Calculated properties

| crystal | system | functional | remark | phonon heat conductivity for 1 × 10²¹ defects per cubic centimeter at room temperature [W/(m·K)] |
|---|---|---|---|---|
| 3C-SiC | Co dopant on a C site, charge +1, Co relaxed off the site, like an interstitial beside a vacancy, no free-carrier scattering | PBEsol (partly with r²SCAN force constants) + T-matrix and Boltzmann transport | the same calculation in r2SCAN missed its lab check on dopants that give free carriers; the defect's scattering is probably a little low; may not be converged in the phonon mesh; rough, as it's largely extrapolated to long waves; from a small supercell, whose images affect the defect strongly; rough, as a distortion around the defect is nearly unstable | 32.1 |